Formula	Space group	Case	Functional	Remark	Result	measured
PdMoP$_2$	P6$_3$/mmc, no. 194	neutral P vacancy, 32-atom cell, μ$_i$ = μ$_i$(pure element)	r2SCAN meta-GGA	-	formation enthalpy 1.7 eV	-
Mg$_2$ZnCdS$_3$Se	Amm2, no. 38	-	HSEsol	-	computed band gap 2.5 eV	-
RbVBr3	P63/mmc	-	PBEsol+U	-	largest local magnetic moment (spin contribution) 2.602 Bohr magnetons	ordered moment 1.5 μB (hexagonal, for V, extrapolated to 0 K)
Mg$_2$YAg	F$\bar{4}$3m, no. 216	-	r2SCAN meta-GGA	-	mean atomic volume 22 Å3/atom	-
ZrRuIrAl	F-43m	-	PET-OMat-S+D3(BJ) (machine-learned potential)	without LO-TO splitting	maximum zone-center phonon frequency (no LO-TO splitting) 288 cm⁻¹	-
AgIn$_5$S$_4$Se$_4$	P$\bar{4}$2m, no. 111	-	HSE06 hybrid DFT	-	computed largest spacing between adjacent energy levels near the Fermi level 1.228 eV; computed E$_{gap}$ (HOMO-LUMO) 1.228 eV	-
Mn$_3$V$_2$PtC$_2$	Cm, no. 8	-	DFT (PBEsol)	-	E$_f$ -0.3 eV atom⁻¹	-
GaAlSe3	R3c	(11-20) surface, 9.7 Å film	DFT (PBEsol)	-	nearest-neighbor distance averaged over all atoms 2.369 Å; film thickness t from the outermost nuclear positions 10.51 Å; min. internuclear distance 2.277 Å	-